- Ca$_{3}$AgO$_{4}$ (Pm$\bar{3}$m, #221): r2SCAN density 4.55 g/cm³, energy above competing phases 7 meV/atom, cohesive energy 5.03 eV/atom, states at Fermi level 0.16 per eV per atom
- Na$_{2}$CuIn$_{3}$ (Cm, #8): r2SCAN density 5.16 g/cm³, energy above competing phases 77 meV/atom, cohesive energy 2.34 eV/atom, states at Fermi level 0.30 per eV per atom
- CaY$_{2}$Ge$_{4}$O$_{12}$ (Cmme, #67): r2SCAN density 4.57 g/cm³, energy above competing phases 14 meV/atom, cohesive energy 5.75 eV/atom
- SrAu3In3 (Pmmn): r2SCAN density 10.35 g/cm³, energy above competing phases -24 meV/atom, cohesive energy 3.30 eV/atom, states at Fermi level 0.34 per eV per atom
- Bi2Te3-type indium(III) telluride: rev-vdW-DF2 density 6.61 g/cm³, energy above competing phases 24 meV/atom, states at Fermi level 0.25 per eV per atom; vs expt.: In2Te3 (F-43m): density 5.8 g/cm³
- TlScMo2O8 (P-3m1): r2SCAN+rVV10 density 4.46 g/cm³, energy above competing phases 20 meV/atom, cohesive energy 5.84 eV/atom
- In$_{2}$SbSe (P4/mmm, #123): r2SCAN density 6.74 g/cm³, energy above competing phases 109 meV/atom, cohesive energy 2.82 eV/atom, states at Fermi level 0.30 per eV per atom
- Li$_{4}$CdIn$_{3}$ (Im$\bar{3}$m, #229): r2SCAN+rVV10 density 5.47 g/cm³, energy above competing phases 44 meV/atom, cohesive energy 2.28 eV/atom, states at Fermi level 0.26 per eV per atom
- LiSnF$_{3}$ (R3m, #160): r2SCAN+rVV10 density 4.70 g/cm³, energy above competing phases 15 meV/atom, cohesive energy 4.28 eV/atom
- AlGe$_{2}$Sb (I$\bar{4}$2d, #122): r2SCAN+rVV10 density 4.67 g/cm³, energy above competing phases 149 meV/atom, cohesive energy 3.64 eV/atom
- AsTe2 (C2/m): rev-vdW-DF2 density 6.31 g/cm³, energy above competing phases 48 meV/atom, states at Fermi level 0.45 per eV per atom
- BiGa$_{2}$Te$_{4}$ (P4/nnc, #126): r2SCAN+rVV10 density 6.19 g/cm³, energy above competing phases -4 meV/atom, cohesive energy 3.02 eV/atom
- Tb2V2O7 (Fd-3m): r2SCAN+U density 7.00 g/cm³, energy above competing phases 52 meV/atom
- Pd$_{3}$P (I$\bar{4}$, #82): r2SCAN density 10.15 g/cm³, energy above competing phases 46 meV/atom, cohesive energy 4.38 eV/atom, states at Fermi level 0.41 per eV per atom; vs expt.: Pd3P (Pnma): density 10.275 g/cm³ (x-ray)
- ZrMoMn (Imma, #74): r2SCAN density 7.91 g/cm³, energy above competing phases 41 meV/atom, cohesive energy 4.96 eV/atom, states at Fermi level 0.69 per eV per atom
- ThAuAl$_{2}$ (Cmcm, #63): r2SCAN density 9.37 g/cm³, energy above competing phases -28 meV/atom, cohesive energy 4.83 eV/atom, states at Fermi level 0.45 per eV per atom